DFT results

Compound; Symmetry; Case; Theory; Remark; Result
wurtzite GaN; P63mc; Os on Ga's site, charge +3, spin 1, about C3v symmetry, nucleus: Ga with 4 N at 1.94 to 1.96 Å, 4.55 Å from the atom with the most spin, mean of 3 alike; PBEsol on HSE06 geometries; the sign means little, as η is near 1; ⁶⁹Ga nuclear quadrupole coupling eQV_zz/h -5.81 MHz
β-gallia; -; nearest-neighbor N_O–Li_Ga pair, charge +1, spin 1, on the Ga site with 4 O at a mean 1.84 Å and the O site with 3 Ga at a mean 1.91 Å, about C1 symmetry, nucleus: Ga with 4 O at 1.80 to 1.99 Å, 2.74 Å from the atom with the most spin; HSE06; -; "⁶⁹Ga nuclear quadrupole coupling eQV_zz/h 59.9 MHz; asymmetry parameter η 0.71; N↑ − N↓ in the atom's Voronoi cell 0.026 electrons; integrated s spin density inside the atomic PAW sphere 0.007 electrons; spin-up minus spin-down p occupation in the atom's PAW sphere 0.019 electrons; d-projected spin magnetization within the atom's PAW sphere 0.005 electrons"